DFT results

| Crystal | Case | Method | Remark | net Bader charge on the Ga atom [e] | Summed ligand Bader charge [e] | Δz(Ga), outward positive [Å] | d_min(Ga–surface) [Å] | N_b(Ga–surface), remaining |
|---|---|---|---|---|---|---|---|---|
| GaN (0001) slab carrying 0.75 F per top Ga | top Ga atom (originally bonded to 3 N and 3 F) carrying 1 Me2amd (the surface has 1 F fewer; Me2amd = N,N'-dimethylacetamidinate), 1.40 nm² supercell | r2SCAN+rVV10 | the polar slab has an unscreened field | 1.71 | -0.37 | -0.07 | 1.94 | 3 |